DFT results

DFT-r2SCAN predicts that C2MgTc in No. 194 has a density of 5.86 g/cm³, a cohesive energy of 5.48 eV/atom and a states at Fermi level of 0.532 per eV per atom.

DFT-r2SCAN gives FKO10V4 in No. 36 a density of 2.91 g/cm³, an energy above competing phases of 32 meV/atom and a cohesive energy of 5.59 eV/atom.

r2SCAN+D4 predicts that C2Hf2Sc in No. 164 has a density of 9.35 g/cm³ and a states at Fermi level of 0.367 per eV per atom.

DFT-r2SCAN gives AgAl2In4Li5Te12 in No. 82 a density of 4.67 g/cm³, an energy above competing phases of 1 meV/atom and a cohesive energy of 3.02 eV/atom.

DFT-r2SCAN predicts that Ba3Hf4O21Ta4 in No. 63 has a density of 7.97 g/cm³ and a cohesive energy of 7.31 eV/atom.

DFT-r2SCAN predicts that GaMg2Pt in No. 216 has a density of 8.11 g/cm³, an energy above competing phases of 177 meV/atom, a cohesive energy of 3.52 eV/atom and a states at Fermi level of 0.25 per eV per atom.

DFT-r2SCAN predicts that Mo5IrB6 in Amm2 (no spin) has a density of 9.91 g/cm³, a cohesive energy of 6.43 eV/atom and a states at Fermi level of 0.412 per eV per atom.

r2SCAN+rVV10 predicts that MnTe7Y2 in No. 63 has a density of 6.16 g/cm³.

DFT-r2SCAN gives MoRhSi2 in No. 4 a density of 7.71 g/cm³, an energy above competing phases of 113 meV/atom, a cohesive energy of 5.61 eV/atom and a states at Fermi level of 0.66 per eV per atom.

DFT-r2SCAN gives CaBeGe in P-6m2 a density of 3.46 g/cm³, an energy above competing phases of 34 meV/atom, a cohesive energy of 3.73 eV/atom and a states at Fermi level of 0.34 per eV per atom.

DFT-r2SCAN predicts that N4OSi3Zn in No. 9 has a density of 3.75 g/cm³, an energy above competing phases of 132 meV/atom and a cohesive energy of 5.48 eV/atom.

DFT-r2SCAN predicts that C4Nb3 in No. 221 has a density of 6.31 g/cm³, an energy above competing phases of 661 meV/atom, a cohesive energy of 7.00 eV/atom and a states at Fermi level of 0.55 per eV per atom.

DFT-r2SCAN gives Al6Ge5 in No. 167 a density of 3.95 g/cm³, an energy above competing phases of 47 meV/atom and a cohesive energy of 3.68 eV/atom.

DFT-r2SCAN gives BBeGaO4 in No. 82 a density of 4.16 g/cm³ and a cohesive energy of 5.96 eV/atom.

DFT-r2SCAN predicts that Al2O3 in Cm has a density of 3.41 g/cm³, an energy above competing phases of 37 meV/atom and a cohesive energy of 6.41 eV/atom. When Al2O3 (phase not stated) is measured, the cohesive energy is 734.05 kcal/mol (enthalpy of atomisation at 298.15 K). When Al2O3 (trigonal, R-3c) is measured, the density is 3.9 g/cm³.

DFT-r2SCAN predicts that CrN3O3Ti3 in No. 146 has a density of 4.65 g/cm³ and a cohesive energy of 6.22 eV/atom.